Q: What does LDA give for a (10-11) slab of rhombohedral Ag2CuAl2 (space group No. 166) (9.9 Å film)?
A: The electron work function is 4.2 eV.